DFT results

NiGe (space group P4/nmm) by r2SCAN meta-GGA -> field gradient Vzz (Ni) -1.09 ×10²¹ V/m², field gradient's asymmetry (Ni) 0.00, quadrupole coupling size (Ni) 4.26 MHz, highest NQR line (Ni) 2.13 MHz, field gradient Vzz (Ge) -9.51 ×10²¹ V/m², field gradient's asymmetry (Ge) 0.00
double perovskite NbCrSr2O6 by r2SCAN+U -> distance to the next valence band of its spin 0.31 eV